{"compound": "MnPtCuNi5", "space_group": "Pmmm, No. 47", "method": "PBEsol", "enthalpy of formation [eV/atom]": 0.0}
{"compound": "TaMoSe4", "system": "2D form", "method": "PET-OMat-S (machine-learned potential)", "enthalpy of formation [eV/atom]": -0.7}
{"compound": "GeSSe", "space_group": "P-3m1", "method": "PBE+D3(BJ)", "enthalpy of formation [eV/atom]": -0.2}
{"compound": "YAlB2N4", "space_group": "P-6m2, No. 187", "method": "rev-vdW-DF2", "enthalpy of formation [eV/atom]": 0.3}